1. V2S2SeTe (P3m1): PBE+D3(BJ) density of states within about 0.2 eV of the Fermi energy 0.536 states/eV per atom, spin polarisation near the Fermi level -10.21 %, maximum local spin moment 0.812 μB